Mg3CdSe4 (space group P-43m); r²SCAN+rVV10; 4d orbital population per Cd atom (occupied states) 10; centroid of the occupied Cd 4d PDOS (E_VBM = 0) -7.30 eV; 4p orbital population per Se atom (occupied states) 5.4; centroid of the occupied Se 4p PDOS (E_VBM = 0) -1.49 eV